{"compound": "H-terminated Si(100)-(2×1) (initially one H per dimer atom) with 5.1 H atoms per nm² replaced by I", "system": "recoil ejection of I from the surface, outermost I coordinated to 1 Si of the surface, one run after a 4.136 eV kick straight out along the normal, lateral cell area 1.18 nm², 0 K", "method": "r2SCAN molecular dynamics", "restoring force on I at 22.79 fs [eV/Å]": 1.94, "restoring force on I at 44.79 fs [eV/Å]": 1.98, "restoring force on I at 73.39 fs [eV/Å]": 1.78, "restoring force on I at 112.99 fs [eV/Å]": 1.19, "restoring force on I at 165.79 fs [eV/Å]": 0.28}